We ran LAK on r²SCAN geometries on an In atom (bonded to 5 O; 3.79 Å from the defect) at an O vacancy (charge +2; the missing O was bonded to 2 In, 1 Ga and 1 Zn; nearest metals In at 2.3 Å, In at 2.3 Å, Zn at 2.5 Å, Ga at 2.9 Å and Ga at 3.2 Å) in amorphous InGaZnO4 (remark: such values missed their lab check, which had only other elements; a learned potential made the glass) and found that its ¹¹⁵In nuclear quadrupole coupling constant (C_Q) is 268 MHz.